formula; symmetry; case; functional; remark; result
vacancy on the Si site near the interface of the HfO2/SiO2 layers on Si(110); -; in Si, 4.4 Å from interface 1 (upper Si(110) face in contact with SiO2), site coordinated by 4 Si; HSE; one site in one model; "total spin magnetic moment (q = -1) 1 μB; minimum Si–Si distance across the vacancy (q = -1) 2.78 angstrom; max. Hirshfeld spin per atom (Si, q = -1) 0.47 μB"
AuAl2; Fm-3m, cubic; freestanding 3.12 nm (111) film, [10-1] transport at 300 K, 27 atomic layers, two Al-terminated surfaces with an as-cut outer Al–Au interlayer distance of 0.87 Å; RPBE on rescaled r2SCAN geometries; not checked against measurements; "ballistic electrical conductance per unit transverse length 24.3 G₀/nm; ballistic conductance normalised to cross-sectional area 0.594 ×10¹⁵ S/m²; ballistic conductance per unit area relative to bulk 0.851; conductivity ratio σ/σ_bulk assuming equal, constant relaxation times 0.616"
amorphous Si3N4 surface with 4.3 F/nm² and 4.3 NH/nm²; -; etch step (*N)2(*NH)SiF + HF(g) + H2O(g) → (*N)2SiF2···*NH2 + H2O(g) (HF adding across the Si-N back bond (to *NH), with H2O as the proton's relay), Si site, starting neighbours F 1.59 Å, N 1.69 Å, N 1.80 Å, N 1.84 Å, 1.16 nm² surface cell; HSE06-D3(BJ)//r2SCAN+rVV10; "not checked against measurements; one patch of a glass that a learned potential made; one site of one small amorphous model; the surface is metastable, as it has a lower form"; ΔE_ads of the co-adsorbed reactant pair (negative if favorable) -1.27 eV
the third transition state in the aqueous cleavage of the Si-O bond of SiF3-OAl(OH)2(H2O) (a cluster model of a silicate of Al) by HF; -; "3 further explicit waters, etchant at 1 mol/L, associative path; at this point: Si-O forms"; B3LYP-D4/C-PCM; -; "Si(central)–O(leaving) bond length 1.746 angstrom; modulus of the imaginary frequency ωi 86 1/cm; length of the forming Si–O bond 3.093 angstrom; attack angle relative to the bond to the leaving group 73 degrees"
amorphous Ga-Zn oxide (Ga:Zn = 2:1); -; O atom (neighbours Ga at 1.86 Å (which has 5 O), Ga at 1.87 Å (4 O), Ga at 1.94 Å (4 O)), defect-free, quenched sample 3; r2SCAN ΔSCF; "not checked against measurements; a learned potential made the glass"; core-electron binding energy shift ΔCEBE of O 1s from the O mean in the defect-free film 0.44 eV
β-phase Ga2O3(-201) with an amorphous Al2O3 overlayer; -; "Al atom (bonded to 4 O at 1.85 to 1.93 Å; 1.7 Å from the defect's centre; 4.1 Å into the amorphous Al2O3 from the interface) at an O vacancy (charge 0; 4.4 Å into the amorphous Al2O3 from the interface) in a stack"; HSE06 ΔSCF; "atoms' shifts narrowly missed their lab check; one small model of the interface; the glass has partly ordered; the frozen core made Al's shifts 12% off in test molecules"; Al 2p CLS vs. mean BE inside defect-free a-Al2O3 -0.98 eV
cyclo[CCH(O)CH2CH2CHCHCH2CH2](ads) + O(ads) → cyclo[CCH(O)CH2CH2CCHCH2CH2](ads) + OH(ads) on Rh(100); -; -; optB88-vdW//rev-vdW-DF2; not checked against measurements; ΔE of reaction with adsorbates at infinite separation -0.30 eV
the gas-phase protolysis SiF4 + CH3C(O)OH → SiF3OC(CH3)(O) + HF; -; -; PW6B95-D3(BJ)//ωB97X-D3(BJ); "the same calculation in ωB97M-V missed its lab check on activation energies; the saddle lies below the separated products; part of the path wasn't followed, so the barrier may be higher"; enthalpy barrier at 298 K with respect to the free reactants on the singlet potential energy surface 35.2 kJ/mol
CaF2; Fm-3m, cubic; bismuth replacing calcium; DD-RSH-CAM; "spin-orbit coupling matters here, and is left out; the carriers may be the host's own; a charge may not be stable; the host's gap may be too wide"; "charge-state transition level (3+/+) referenced to the VBM 3.80 eV; charge-state transition level (3+/+) under the CBM 9.54 eV"
amorphous InZnO_x (In/Zn = 1/2); -; "O atom (neighbours Zn at 2.02 Å (which has 4 O), Zn at 2.06 Å (4 O), Zn at 2.08 Å (4 O), In at 2.13 Å (5 O); 2.32 Å from the defect) at an O vacancy (charge +2; the missing O was bonded to 3 In and 2 Zn; nearest metals Zn at 2.2 Å, In at 2.4 Å, In at 2.4 Å, Zn at 2.4 Å and In at 2.6 Å)"; LAK with a full core hole on r2SCAN geometries; "such values missed their lab check; a learned potential made the glass"; "ΔE_onset (O K-edge XAS, relative to the same atom without the defect) 0.32 eV; defect-induced shift of the same atom's O K-edge absorption centroid -0.26 eV"
wurtzite AlN; P63mc; O on N's site next to Zn on Al's site, charge +1, spin 1/2, about Cs symmetry, nucleus: Zn with 3 N at 1.92 to 2.13 Å and 1 O at 2.15 Å, part of the defect, 2.13 Å from the atom with the most spin; r2SCAN on HSE06 geometries; the isotropic part lacks core polarization; "⁶⁷Zn isotropic hyperfine interaction A_iso -57.4 MHz; ⁶⁷Zn anisotropic hyperfine constant b (A∥ = a + 2b) 8.42 MHz"
WN; Pm-3m, cubic; lanthanum interstitial; PBEsol on r2SCAN geometries; "not checked against measurements; a lower resting form isn't counted"; La defect formation energy (reference: elemental bulk La) 3.22 eV
atomic Si adsorbed on Ni-terminated δ-Ni2Si(100) (axes b < a < c) precovered with 15.3 Si per nm²; -; 1.05 nm² surface supercell; optB88-vdW//rev-vdW-DF2; the same calculation in rev-vdW-DF2 missed its lab check on clean surfaces; E_f (vs. SiH4(g), H2(g)) 0.25 eV
α-cristobalite SiO2(101) with 2.4 OSiMe3 and 2.4 OH per nm²; -; one impact of a neutral 25 eV Ar atom, incident along the normal, on a line that passes 1.79 Å from H 0.4 Å above the top and 1.19 Å from H 0.1 Å below the top, slab at 0 K, depths below the host's highest atom, negative above it; r2SCAN molecular dynamics; "the total energy wasn't well conserved; one trajectory, not a mean"; "net potential-energy increase ΔEp after 38.1 fs 2.51 eV; net potential-energy increase ΔEp after 44.5 fs 2.93 eV; net potential-energy increase ΔEp after 61.5 fs 13.89 eV; net potential-energy increase ΔEp after 83.7 fs 15.12 eV; net potential-energy increase ΔEp after 158.7 fs 13.85 eV; net potential-energy increase ΔEp after 259.2 fs 9.31 eV"
reaction 5 TiCpCl3(g) + 3 SiCl4(g) + 16 H2(g) → Ti5Si3(s) + 5 CpH(g) + 27 HCl(g); -; -; ωB97M-V with measured sublimation enthalpies and rev-vdW-DF2's formation energy of the solid; this method missed its lab check; ΔH_rxn(298 K) 22.61 eV
the aqueous cleavage of the Si-N bond of Si(CH3)(NH2)2-NHSiH3 (a cluster model of SiCN) by HO2⁻ (keeping its O-O bond); -; 3 further explicit waters, etchant at 1 mol/L, associative path; ωB97M-V/SMD//B3LYP-D4; "this method missed its lab check; ωB97M-V's Si-N barriers are far below those from measured etch rates"; "activation free energy at 25 °C (largest rise from the reactants or any earlier minimum) 66.7 kJ/mol; base-10 logarithm of the per-bond Eyring rate in s⁻¹ at 25 °C and an etchant concentration of 1 mol L⁻¹ 1.1; dilute-limit log k at 25 °C (k = second-order Eyring rate constant per bond in M⁻¹ s⁻¹) 1.1"